| crystal | case | theory | remark | result |
|---|---|---|---|---|
| polar orthorhombic (Pca21) Hf0.5Zr0.5O2 with Sr on 3.12% of the cation sites and compensating vacancies on 1.56% of the O sites | (001) film at -3% biaxial strain, one quasi-random Zr16Hf15SrO63 cell, uniform polarization reversal with oxygen crossing the cation planes, through Pbcm | r2SCAN | not checked against measurements | polarisation switching barrier 119.1 meV per formula unit; end-point energy difference of the switching path (final minus initial) at fixed dopant arrangement 0.7 meV per formula unit; ferroelectric polarization P_s along c, half of the total reversal 2P_s 63.8 μC/cm² |
| polar orthorhombic (Pca21) ZrO2 with Se on 3.12% of the anion sites | stress-free, Zr32O62Se2 cell, uniform polarization reversal with oxygen crossing the cation planes, through Pbcm | r2SCAN | not checked against measurements | polarisation switching barrier 85.1 meV per formula unit; end-point energy difference of the switching path (final minus initial) at fixed dopant arrangement 0.1 meV per formula unit; ferroelectric polarization P_s along c, half of the total reversal 2P_s 57.4 μC/cm² |
| polar Pca2₁ orthorhombic Hf₀.₅Zr₀.₅O₂ | (011) film, -1% biaxial strain, Hf₁₆Zr₁₆O₆₄ SQS cell, homogeneous polarization switching via Pbcm with O crossing the cation planes | r²SCAN+rVV10 | not checked against measurements | polarisation switching barrier 149.0 meV per formula unit; ferroelectric polarization P_s along c, half of the total reversal 2P_s 66.3 μC/cm²; spontaneous polarization along the film normal 47.3 μC/cm² |
| polar orthorhombic (Pca21) Hf0.5Zr0.5O2 with Zn on 3.12% of the cation sites and compensating vacancies on 1.56% of the O sites | (001) film at -2% biaxial strain, one quasi-random Zr16Hf15ZnO63 cell, lowest unconstrained path found for polarization reversal in 32 formula units | HSE06 on r²SCAN+rVV10 geometries | not checked against measurements; the path passes a structure below both polar states | polarisation switching barrier 31.9 meV per formula unit |
| Ti-alloyed polar Pca2₁ Hf₀.₅Zr₀.₅O₂ with Ti on 12.5% of cation sites | (111) film, +2% biaxial strain, one Hf₁₄Zr₁₄Ti₄O₆₄ SQS, lowest-barrier unconstrained switching path found, 32 f.u. | HSE06 on r²SCAN+rVV10 geometries | not checked against measurements | polarisation switching barrier 24.3 meV per formula unit |
| wurtzite-type Zn₀.₆₇Mg₀.₃₃O containing Si at 2.08% of cation sites and charge-balancing cation vacancies at 2.08% of cation sites | fully relaxed, one Zn₃₀Mg₁₆SiO₄₈ SQS, lowest unconstrained polarization switching pathway found for 48 f.u. | HSE06 on r²SCAN+rVV10 geometries | not checked against measurements | polarisation switching barrier 53.9 meV per formula unit |
| polar orthorhombic (Pca21) Hf₀.₇₅Zr₀.₂₅O₂ with Y on 12.5% of the cation sites and compensating vacancies on 3.12% of the O sites | fully relaxed, one Hf₂₁Zr₇Y₄O₆₂ SQS, lowest unconstrained polarization switching pathway found for 32 f.u. | r2SCAN | not checked against measurements; its saddle is one of uniform reversal | polarisation switching barrier 33.5 meV per formula unit |
| wurtzite-type Zn₀.₆₇Mg₀.₃₃O containing Al at 4.17% of cation sites and charge-balancing cation vacancies at 2.08% of cation sites | fully relaxed, one Zn₂₉Mg₁₆Al₂O₄₈ SQS, lowest unconstrained polarization switching pathway found for 48 f.u. | LDA | not checked against measurements | polarisation switching barrier 36.3 meV per formula unit |